compound & symmetry & case & method & remark & result \\
\hline
SbAsV2O8 & P2 & - & HSE06 hybrid DFT & without LO-TO splitting & maximum zone-center phonon frequency (no LO-TO splitting) 965 1/cm \\
K2CaIBr3 & Cm, #8 & +3% uniaxial strain parallel to [010] & MACE-MPA-0 (machine-learned potential) & - & E_strained − E_unstrained 2.592 meV per atom; axial stress under uniaxial loading (tensile positive) 0.747 GPa \\